Simulation summary

Task: estimate the PBEsol result for a sheet of Sb2S3.
Answer: mean nearest-neighbor separation 2.695 Å, out-of-plane distance between the outermost atoms 6.465 Å, lattice parameter a 3.863 Å and average first-shell bond length around the S site 2.758 Å

Task: estimate the r2SCAN result for trigonal YLuO₃ in P3m1, #156 (biaxially strained by -3% in the (0001) plane, cell otherwise fixed).
Answer: mean nearest-neighbor separation 2.194 Å, shortest O–neighbor distance in the first coordination shell 2.116 Å and longest O–X distance (X = first-shell neighbor) 2.496 Å